Computed values

| Compound | Symmetry | Case | Functional | Result |
|---|---|---|---|---|
| Cd4SSeTe2 | Pm | Sb substituting for S, 1 in 4 | HSE06 hybrid DFT | calculated largest energy gap near the Fermi level 0.904 eV; calculated energy separation between the highest filled and lowest empty states 0.054 eV; maximum site-projected spin moment 0.118 μ_B |
| GeSi3O8 | P2/m | - | HSE06+D3(BJ) | calculated largest energy gap near the Fermi level 6.117 eV; calculated energy separation between the highest filled and lowest empty states 6.117 eV |
| GeSi2N4 | No. 6 | - | DFT (PBE) | calculated largest energy gap near the Fermi level 3.706 eV; calculated energy separation between the highest filled and lowest empty states 3.706 eV |
| ordered In0.8Al0.2As0.2P0.8 | No. 8 | neutral interstitial Li, 30 atoms/cell | DFT (PBEsol) | calculated largest energy gap near the Fermi level 0.637 eV; calculated energy separation between the highest filled and lowest empty states 0.000 eV |